Calculated properties

At the ωB97M-V//r2SCAN+rVV10 level, the reaction AsH3(g) → AsH2* + H* (dissociative adsorption; AsH2 goes to the Ga atom and H to the P atom) at the two atoms of one dimer (bare Ga and bare P) on clean (2×4)-reconstructed (001) surface of GaP with mixed dimers (2.36 nm² cell) (remark: r2SCAN+rVV10 missed its lab check on barriers) shows an activation barrier relative to the adsorbed state of 1.10 eV, a TS energy vs. separated reactants of 0.58 eV and a reverse barrier of 1.70 eV.
According to harmonic transition-state theory on RPBE//rev-vdW-DF2, breakdown of CCHCCHO already adsorbed on molybdenum (321) into CCHO* and CHC* has a lg(k_fwd/s⁻¹) at 200 °C of 6.1, a lg(k_fwd/s⁻¹) at 300 °C of 7.3, a lg(k_fwd/s⁻¹) at 400 °C of 8.2 and a log10 of the backward rate constant in site⁻¹ s⁻¹ at 300 °C and unit coverages of 1.7.
According to ωB97M-V//r2SCAN+rVV10, AlMe3 adsorbed on hydroxylated wurtzite ZnO(0001), with 5.6 bridging OH per nm² (coverage 0.92 per nm², intact) (remark: not checked against measurements; partly dissociated, with a bond stretched by over 18%; the slab has an unscreened polarization field; at best metastable, as a reacted form is lower in r2SCAN+rVV10; a bond of the surface opens) has an E_ads (vs. ½ Al2Me6) of -1.78 eV.
At the PBEsol at r2SCAN's lattice level, P_Si-C_Si in α-quartz silica (P3_221) (charge +1, C1 symmetry, local vibrational mode: the 3rd highest of 4, mainly a stretch of O-P) (remark: its lab check passed, but had no case like this) shows a harmonic wavenumber ν̃ of 1271 cm^-1.
At the DFT (r2SCAN) level, an O atom (bonded to 1 In, 1 Ga and 2 Zn; 3.00 Å from the defect) at an O vacancy holding two H (charge +2; as one H on metal and a hydroxyl; the missing O was bonded to 1 Ga and 2 Zn; nearest metals Ga at 1.8 Å, Zn at 1.9 Å, Zn at 2.9 Å, Ga at 3.3 Å and Zn at 3.4 Å) in amorphous In-Ga-Zn-O (In:Ga:Zn = 1:1:4) (remark: such values missed their lab check; a learned potential made the glass) shows a ¹⁷O QCC (C_Q) of 3.95 MHz and a ηQ of 0.32.
At the PBE0-D3(BJ)/SMD//B3LYP-D4 level, the aqueous reaction H2SO4 + Ga(OH)2(NHGa(OH)2(H2O))(H2O) → S(O)2(OH)(OGa(OH)2(H2O)) + Ga(OH)2(NH2)(H2O) (undissociated molecules at 1 mol/L in pure water, no explicit solvent) (remark: checked against only a few measurements) shows a free energy of reaction ΔGr (T = 25 °C) of -64.2 kJ mol⁻¹.
According to HSE06-D3(BJ)//r2SCAN+rVV10, the etch step HF(g) → F (on 2 Hf) + H (on 1 O) (HF splitting its H-F bond, starting over Hf and O) on clean m-HfO2(001) (1.06 nm² cell) (remark: not checked against measurements; other bonds change too; the surface is metastable, as it has a lower form) has a relative energy of the most energetically favourable product found for the same dissociation (separated reactants taken as zero, bonding possibly unlike that in the equation) of -3.14 eV.
At the r2SCAN+rVV10 level, (111)-oriented bixbyite Y2O3 hydroxylated to 3.1 bridging OH per nm² and then covered with 0.5 adsorbed HF per nm² (1.94 nm² cell) (remark: from a provisional projection) shows an ICOHP(H-O), mean for added H bonded to 1 O of -9.36 eV and an ICOBI bond index of the H–O bonds, averaged over added H with O coordination number 1 of 0.82.
At the rev-vdW-DF2//r2SCAN+rVV10 level, the reaction CoCp(CO)2 → Co(C5H5)(CO)* + CO* (dissociative adsorption) on adsorbate-free Rh(111) (0.99 nm² cell) (remark: not checked against measurements; its electronic state is in doubt; r2SCAN+rVV10's magnetism here may be an artefact) shows a ΔE_ads before reaction (negative if bound) of -2.82 eV, an E_rxn (product vs. separated reactants) of -3.44 eV and an E(product, best site found) − E(separated reactants) of -3.50 eV.
According to scalar-relativistic CCSD(T), an isolated pair of neutral Cl and Os atoms (lowest electronic state found, spin-unrestricted) (remark: unlike r2SCAN's) has a Nα − Nβ at R = 0.9 Å of 1.
According to r2SCAN-D4/SMD//B3LYP-D4, the aqueous-phase hydrolysis of the Si-O linkage by water in the SiF3-OSi(OH)3 cluster representing SiO2 (3 further explicit waters, in pure water, associative path) (remark: this method missed its lab check) has a Gibbs free energy of activation ΔG‡ at 25 °C for the greatest climb from the reactants or any previously reached minimum of 22.9 kJ mol⁻¹ and a log₁₀(k_TST/s⁻¹) per bond (pure H₂O, 25 °C) of 8.8.
At the DFT (r2SCAN) level, a free-standing 1.13 nm thick (110) film of MoSi2 (I4/mmm) (5 atomic layers, with 5.6 F atoms/nm² adsorbed in an ordered layer on the top face, 300 K, current along [1-1-1], by projection on atomic spheres) shows a relative contribution of adsorbed fluorine to the ballistic conductance of 1.7 %, a fraction of the ballistic conductance carried by layer 1 from the top (Mo/Si) of 40.0 %, a fraction of the ballistic conductance carried by layer 2 from the top (Mo/Si) of 7.5 %, a fraction of the ballistic conductance carried by layer 3 from the top (Mo/Si) of 6.1 %, a fraction of the ballistic conductance carried by layer 4 from the top (Mo/Si) of 5.0 % and a fraction of the ballistic conductance carried by layer 5 from the top (Mo/Si) of 39.7 %.